Calculated properties

1. indium zinc oxide (amorphous, 2 In per 1 Zn), In atom (bonded to 6 O; 3.47 Å from the defect) at interstitial H (charge -1; as H on metal; nearest metals In at 1.8 Å, In at 2.0 Å, Zn at 2.9 Å, Zn at 3.1 Å and In at 3.4 Å): r²SCAN (remark: such values missed their lab check, which had only other elements; a learned potential made the glass; usually not the lowest form at this charge; the sign means little, as η is near 1) indium-115 quadrupolar coupling C_Q -215 MHz, η_Q 0.99
2. indium zinc oxide (amorphous, 5 In per 1 Zn), In atom (bonded to 4 O; 2.97 Å from the defect) at an O vacancy (charge +2; the missing O was bonded to 3 In; nearest metals In at 1.9 Å, In at 2.1 Å, In at 3.0 Å, In at 3.6 Å and In at 3.7 Å): HSE06 on r²SCAN geometries (remark: such values missed their lab check, which had only other elements; a learned potential made the glass; includes a lasting rearrangement of the glass) indium-115 quadrupolar coupling C_Q -194 MHz